With HSE06, we obtain for F-43m AlAs(110) on Fd-3m Si(110) a valence band step from Si to AlAs of -0.54 eV. Calculations on F-43m ErAuSn(110) with an I-43m lithium orthoniobate (110) overlayer with r2SCAN+rVV10 with HSE06 band edges (remark: 4f levels left out) yield a valence band step from ErAuSn to Li₃NbO₄ of -4.53 eV and a conduction band step from ErAuSn to Li₃NbO₄ of 0.92 eV. With r2SCAN+rVV10 with HSE06 band edges, we obtain for Fd-3m magnesium aluminate (111) with a P6₃/mmc InGaO₃(0001) overlayer a valence band step from MgAl₂O₄ to InGaO₃ of -1.68 eV and a conduction band step from MgAl₂O₄ to InGaO₃ of -5.66 eV. Calculations on Fd-3m lanthanum zirconate (110) with a C222₁ barium metaniobate (010) overlayer with r2SCAN+rVV10 with HSE06 band edges yield a valence band step from La₂Zr₂O₇ to BaNb₂O₆ of -0.23 eV and a conduction band step from La₂Zr₂O₇ to BaNb₂O₆ of -1.44 eV. Calculations on P-3m1 BaMg2As2(0001) on Cmc21 HfGeTe4(010) with r2SCAN+rVV10 with HSE06 band edges yield a valence band step from HfGeTe₄ to BaMg₂As₂ of 0.26 eV and a conduction band step from HfGeTe₄ to BaMg₂As₂ of 1.18 eV. Calculations on F-43m gallium nitride (110) with a C2/c Y₂MoO₆(010) overlayer with r2SCAN+rVV10 with HSE06 band edges yield a valence band step from GaN to Y₂MoO₆ of -1.78 eV and a conduction band step from GaN to Y₂MoO₆ of -1.45 eV. Calculations on Ia-3d YAG(110) with a P-43n silver phosphate (110) overlayer with r2SCAN+rVV10 with HSE06 band edges yield a valence band step from Y₃Al₅O₁₂ to Ag₃PO₄ of 0.84 eV and a conduction band step from Y₃Al₅O₁₂ to Ag₃PO₄ of -3.63 eV. Calculations on P-3m1 CaZn₂P₂(0001) with a Pnma barium carbonate (100) overlayer with r2SCAN+rVV10 with HSE06 band edges yield a valence band step from CaZn₂P₂ to BaCO₃ of -2.97 eV and a conduction band step from CaZn₂P₂ to BaCO₃ of 1.80 eV. Calculations on P6₃/mmc InGaO₃(0001) with a P2₁2₁2₁ barium germanate (001) overlayer with r2SCAN+rVV10 with HSE06 band edges yield a valence band step from InGaO₃ to BaGeO₃ of -0.02 eV and a conduction band step from InGaO₃ to BaGeO₃ of 2.19 eV. With r2SCAN+rVV10 with HSE06 band edges, we obtain for P2/c Lu₂WO₆(001) with a R-3m KPrO₂(10-14) overlayer (remark: 4f levels left out) a valence band step from Lu₂WO₆ to KPrO₂ of 0.67 eV and a conduction band step from Lu₂WO₆ to KPrO₂ of 0.95 eV. Calculations on Fm-3m cesium hexachloroplumbate(IV) (110) with a P2₁/c arsenic trisulfide (010) overlayer with r2SCAN+rVV10 with HSE06 band edges yield a valence band step from Cs₂PbCl₆ to As₂S₃ of 1.89 eV and a conduction band step from Cs₂PbCl₆ to As₂S₃ of 2.17 eV. Calculations on P4₂/mnm magnesium fluoride (100) with a Fm-3m cadmium oxide (100) overlayer with r2SCAN+rVV10 with HSE06 band edges yield a valence band step from MgF₂ to CdO of 4.31 eV and a conduction band step from MgF₂ to CdO of -4.44 eV.